compound & system & functional & remark & quadrupole coupling C_Q of ⁶⁷Zn [MHz] \\
\hline
amorphous InGaZnO4 & Zn atom (bonded to 4 O; 2.86 Å from the defect) at interstitial H (charge -1; as a hydroxyl; nearest metals In at 2.5 Å, In at 2.5 Å, In at 2.6 Å, Zn at 2.9 Å and Ga at 3.1 Å) & HSE06 on r²SCAN geometries & such values missed their lab check; a learned potential made the glass; metals trap two of the electrons, and in HSE06 such forms are almost never as stable as charge +1; includes a lasting rearrangement of the glass & 26.1 \\